Compound & System & Functional & Remark & ΔBE(O 1s) relative to the O mean in the defect-free film [eV] \\
\hline
low-density amorphous InGaZnO$_{4}$ (5.53 g/cm³) & O atom (neighbours Ga at 1.85 Å (which has 5 O), Ga at 1.87 Å (4 O), In at 2.19 Å (5 O)), sample 5, generated by quenching, no defect introduced & HSE06 ΔSCF on r²SCAN geometries & not checked against measurements; a learned potential made the glass & -0.18 \\